DFT results

Task: estimate the DFT (PBEsol) result for SrHg3F8 (space group Pm-3m).
Answer: bulk modulus 94 GPa

Q: What does hybrid DFT (HSE06) give for Ge3C (space group R3m)?
A: The density of states within about 0.2 eV of the Fermi level is 0.074 states/eV per atom.

Q: What does hybrid DFT (HSE06) give for Ta4N3 (space group I4/mmm) (+0.8% uniaxial strain along [001])?
A: The computed band gap is 0.00 eV.

Task: estimate the r2SCAN+SOC result for AlTlBi2 (space group I-42d).
Answer: volume 36.8 Å³ per atom